Calculated properties

Compound; System; Functional; Remark; log stability constant (log₁₀ K) at 25 °C
aqueous-phase ligand exchange [Ru(C₂H₄NO₂)(H₂O)₄]⁺ + C₂H₄NO₂⁻ → [Ru(C₂H₄NO₂)₂(H₂O)₂] + 2 H₂O; ligand, in any protonation state: glycinate; r2SCAN-D4/SMD//B3LYP-D4 with 12 explicit outer waters; "the same calculation in ωB97M-V/SMD missed its lab check; the method's mean absolute error on like measurements is 2.9 log units"; 12.3
the aqueous equilibrium [Cu(H2O)6]²⁺ + C5H10NO2S⁻ ⇌ [Cu(C5H10NO2S)(H2O)3]⁺ + 3 H2O; ligand, in any protonation state: L-methioninate; PBE0-D3(BJ)/SMD//B3LYP-D4 with 12 explicit outer waters; "the same calculation in ωB97M-V/SMD missed its lab check; the method's mean absolute error on like measurements is 3.3 log units"; 14.0
the aqueous equilibrium [Au(C2O4)(H2O)2]⁺ + C2O4²⁻ ⇌ [Au(C2O4)2]⁻ + 2 H2O; ligand, in any protonation state: oxalate; PBE0-D3(BJ)/SMD//B3LYP-D4 with no outer waters; "the same calculation in ωB97M-V/SMD missed its lab check; the method's mean absolute error on like measurements is 10.0 log units"; 29.4
conversion of [Cd(C₂H₇NO)(H₂O)₄]²⁺ to [Cd(C₂H₇NO)₂(H₂O)₂]²⁺ in water with uptake of one C₂H₇NO and loss of 2 H₂O; ligand, in any protonation state: ethanolamine; PBE0-D3(BJ)/SMD//B3LYP-D4 with 12 explicit outer waters; "the same calculation in ωB97M-V/SMD missed its lab check; the method's mean absolute error on like measurements is 3.3 log units"; 3.5
aqueous complexation reaction [Rh(H₂O)₆]3+ + C₃H₄N₂ = [Rh(C₃H₄N₂)(H₂O)₅]3+ + H₂O; ligand, in any protonation state: imidazole; PBE0-D3(BJ)/SMD//B3LYP-D4 with 12 explicit outer waters; "the same calculation in ωB97M-V/SMD missed its lab check; the method's mean absolute error on like measurements is 3.3 log units"; 12.3
[Rh(H₂O)₆]³⁺(aq) + CH₂N₅⁻(aq) ⇌ [Rh(CH₃N₅)(OH)(H₂O)₄]²⁺(aq) + H₂O; ligand, in any protonation state: 5-aminotetrazolate; PBE0-D3(BJ)/SMD//B3LYP-D4 with no outer waters; "the same calculation in ωB97M-V/SMD missed its lab check; the method's mean absolute error on like measurements is 10.0 log units"; 24.4
displacement of one H₂O from [Au(C₂H₄O₂)(OH)(H₂O)₂]²⁺(aq) by C₂H₃O₂⁻(aq) to form [Au(C₂H₃O₂)₂(H₂O)₂]⁺(aq); ligand, in any protonation state: acetate; LC-ωPBE-D3(BJ)/SMD//B3LYP-D4 with no outer waters; "the same calculation in ωB97M-V/SMD missed its lab check; the method's mean absolute error on like measurements is 10.4 log units"; 19.0
binding of C₂H₄O₇P₂⁴⁻ to [Ba(H₂O)₉]²⁺ in water to give [Ba(C₂H₄O₇P₂)(H₂O)₄]²⁻ and 5 H₂O; ligand, in any protonation state: 1-hydroxyethane-1,1-diphosphonate; PBE0-D3(BJ)/SMD//B3LYP-D4 with 12 explicit outer waters; "the same calculation in ωB97M-V/SMD missed its lab check; the method's mean absolute error on like measurements is 3.3 log units"; 9.1
aqueous-phase ligand exchange [Ce(C₂H₄NO₂)₂(H₂O)₅]⁺ + C₂H₄NO₂⁻ → [Ce(C₂H₄NO₂)₃(H₂O)₃] + 2 H₂O; ligand, in any protonation state: glycinate; PBE0-D3(BJ)/SMD//B3LYP-D4 with no outer waters; "the same calculation in ωB97M-V/SMD missed its lab check; the method's mean absolute error on like measurements is 10.0 log units"; 7.7
[La(H₂PO₄)(H₂O)₈]²⁺ + H₂PO₄⁻ = [La(H₂PO₄)₂(H₂O)₆]⁺ + 2 H₂O (aqueous); ligand, in any protonation state: phosphate; PBE0-D3(BJ)/SMD//B3LYP-D4 with 12 explicit outer waters; "the same calculation in ωB97M-V/SMD missed its lab check; the method's mean absolute error on like measurements is 3.3 log units"; 4.9
reaction [GeCl(H₂O)₂]⁺ + Cl⁻ ⇌ [GeCl₂(H₂O)] + H₂O in aqueous solution; -; DLPNO-CCSD(T)/CBS//B3LYP-D4 plus ωB97M-V/SMD solvation with no outer waters; "the same calculation in ωB97M-V/SMD missed its lab check; the method's mean absolute error on like measurements is 9.5 log units"; 13.6
aqueous complexation reaction [Cd(C₂H₃N₃)(H₂O)₅]2+ + C₂H₃N₃ = [Cd(C₂H₃N₃)₂(H₂O)₄]2+ + H₂O; ligand, in any protonation state: 1,2,4-triazole; PBE0-D3(BJ)/SMD//B3LYP-D4 with no outer waters; "the same calculation in ωB97M-V/SMD missed its lab check; the method's mean absolute error on like measurements is 10.0 log units"; 0.6